DFT results

r2SCAN+rVV10 predicts that the etch step (*Si)2(*SiH)SiF + HCl(g) → (*Si)2SiClF + *SiH2 (HCl breaking the Si-Si dimer bond) on Si(100)-(2×1) slab fully H-capped at the dimers, one H per dimer atom (cell area 1.18 nm²) (remark: not checked against measurements) has an energy of adsorption before the reaction step (negative if bound) of -0.23 eV and a ΔE from the separated reactants to the product of -1.12 eV.
r2SCAN+rVV10 gives the reaction O-Hf(MeCp)2(OMe)* + H2O → O-Hf(MeCp)2(OH)* + MeOH (co-reactant's ligand exchange; following O-H* + Hf(MeCp)2Me(OMe) → O-Hf(MeCp)2(OMe)* + CH4; the grafted Hf is bonded to one O of the surface) on α-cristobalite SiO2(101) with 4.9 single silanols per nm² (1.63 nm² cell) (remark: not checked against measurements) an energy of adsorption before reaction, with negative values for bound states of -0.76 eV, an overall reaction energy, from separated reactants to separated products of 0.05 eV, an E$_{rxn}$ at the most stable site found (separated products vs. separated reactants) of -0.07 eV, a reaction energy ΔE, separated reactants → adsorbed products (before desorption) of -0.13 eV and an energy cost of desorbing the gaseous product from the surface of 0.19 eV.
HSE06-D3(BJ)//r2SCAN+rVV10 predicts that the etch step *Hf + *OH + HF(g) → *Hf-F + H2O(g) (HF turning OH into H2O) on hydroxylated m-HfO$_2$($\bar{1}$11) with 2.3 terminal and 2.3 bridging OH plus 2.3 H$_2$O per nm² (cell area 1.31 nm²) (remark: not checked against measurements) has an energy of adsorption before the reaction step (negative if bound) of -0.78 eV, a net reaction energy including product desorption, relative to the separated reactants of -0.30 eV, a reaction energy ΔE = E(separated products) − E(separated reactants), best site found of -0.45 eV and a reaction energy before product desorption, relative to the separated reactants of -1.37 eV.
r2SCAN+rVV10 predicts that the reaction C2H4(g) → C2H4* (addition to dangling bonds; one C atom bonds to the bare site) at a bare Si atom on otherwise H-passivated 4H-SiC(0001) (with an H-terminated Si neighbour, 0.98 nm² supercell) (remark: not checked against measurements) has an energy of adsorption before reaction, with negative values for bound states of -0.19 eV and a ΔE$_{rxn}$ from the separated reactants to the product of -1.06 eV.
RPBE//r2SCAN+rVV10 gives the etch step *Ti + *OH + HF(g) → *Ti-F + H2O(g) (HF turning OH into H2O, with its F going to Ti; once the site has reacted with 1 HF) on (001)-oriented tetragonal SrTiO$_3$ with a clean TiO$_2$-terminated surface (cell area 1.21 nm²) (remark: not checked against measurements) an energy of adsorption before the reaction step (negative if bound) of -0.39 eV, a net reaction energy including product desorption, relative to the separated reactants of -0.66 eV, a reaction energy before product desorption, relative to the separated reactants of -0.61 eV and a desorption energy of the gaseous reaction product of -0.05 eV.
r2SCAN+rVV10 gives the reaction O-H* + HfCl4 → O-HfCl3* + HCl (first ligand exchange) on GaAs(110) fully covered by OH on the top Ga sites and H on the top As sites, one per site (surface supercell of 1.35 nm²) (remark: not checked against measurements) an energy of adsorption before reaction, with negative values for bound states of -1.73 eV, an overall reaction energy, from separated reactants to separated products of -0.95 eV, a reaction energy ΔE, separated reactants → adsorbed products (before desorption) of -1.16 eV and an energy cost of desorbing the gaseous product from the surface of 0.22 eV.
RPBE//r2SCAN+rVV10 gives the etch step Cl(g) → Cl (on its neighbour Si), with the surface's Ge-Si parted (the first reaction of Cl• near the Ge-Si dimer bond of (*Si)2(*SiCl)GeCl) on Si0.5Ge0.5(100)-(2×1), with one Cl on each dimer atom (at a site where one Si atom starts bonded to Cl at 2.04, Ge at 2.38, Ge at 2.39, Ge at 2.46 Å, 1.22 nm² cell) (remark: not checked against measurements; one random arrangement of the alloy; without the halogen atom's spin-orbit coupling) an energy of adsorption before the reaction step (negative if bound) of -0.08 eV.
HSE06-D3(BJ)//r2SCAN+rVV10 with a ωB97M-V cluster correction gives the reaction N-SiH2Cl* + NH2 → N-SiHCl* + NH3 (hydrogen abstraction by a radical; following N-H* + SiH2Cl2 → N-SiH2Cl* + HCl; the grafted Si is bonded to one NH of the surface) on β-Si$_3$N$_4$(0001) (NH$_2$: 6.0/nm², NH: 6.0/nm²) (simulation cell of area 1.50 nm²) (remark: not checked against measurements; no other adsorption site was searched) an energy change on reactant adsorption (adsorbed minus separated) of -0.21 eV.
rev-vdW-DF2//r2SCAN+rVV10 gives the reaction Si2H6(g) → SiH3* + SiH3* (dissociative adsorption; the two halves go to facing atoms of two dimer rows) at whichever two nearby dimer atoms give the lowest path (bare Ge and bare Ge) on biaxially strained (+1.5%) clean Ge(001)-(2×1) (surface supercell of 2.64 nm²) (remark: not checked against measurements) an energy of adsorption before reaction, with negative values for bound states of -0.44 eV and a ΔE$_{rxn}$ from the separated reactants to the product, at the most favourable site found of -1.61 eV.
rev-vdW-DF2//r2SCAN+rVV10 predicts that the reaction Ru(dmbd)(CO)3 → Ru(dmbd)(CO)2* + CO* (dissociative adsorption; dmbd = 2,3-dimethylbutadiene) on unpassivated W(110) surface (surface supercell of 1.13 nm²) (remark: not checked against measurements) has an energy of adsorption before reaction, with negative values for bound states of -4.95 eV and a ΔE$_{rxn}$ from the separated reactants to the product of -4.61 eV.
r2SCAN+rVV10 predicts that the reaction GeH4(g) + H* → GeH3* + H2(g) (exchange with a surface group; the molecule's H atom bonds to the surface group's H atom, and the rest of the molecule stays on the surface) at a surface Al atom on AlN (0001) face covered with adsorbed hydrogen (fractional H surface coverage 0.75, slab supercell with 1.00 nm² surface area per side) (remark: not checked against measurements) has an energy of adsorption before reaction, with negative values for bound states of -0.96 eV, an overall reaction energy, from separated reactants to separated products of -0.77 eV, a reaction energy ΔE, separated reactants → adsorbed products (before desorption) of -1.19 eV and an energy cost of desorbing the gaseous product from the surface of 0.41 eV.
RPBE//r2SCAN+rVV10 gives the ligand transfer F* + AlCl(CH3)2 → Cl* + AlF(CH3)2, which hands Cl to a top Zr atom (originally bonded to 6 F; already with 1 Cl in place of as many F) on β-ZrF$_4$ (100) surface (cell area 1.54 nm²) (remark: not checked against measurements) an energy of adsorption before the reaction step (negative if bound) of -0.34 eV, a net reaction energy including product desorption, relative to the separated reactants of 0.77 eV, a reaction energy before product desorption, relative to the separated reactants of -0.12 eV, a desorption energy of the gaseous reaction product of 0.89 eV and a ΔE (separated reactants → separated products, most stable surface structure found) of 0.72 eV.
HSE06-D3(BJ)//r2SCAN+rVV10 gives the ligand transfer F* + HCl → Cl* + HF, which hands Cl to a top Al atom (originally bonded to 5 F) on (11$\bar{2}$0) surface of α-AlF$_3$ (cell area 1.39 nm²) (remark: not checked against measurements) an energy of adsorption before the reaction step (negative if bound) of -0.76 eV, a net reaction energy including product desorption, relative to the separated reactants of 0.18 eV, a reaction energy before product desorption, relative to the separated reactants of -0.93 eV and a desorption energy of the gaseous reaction product of 1.12 eV.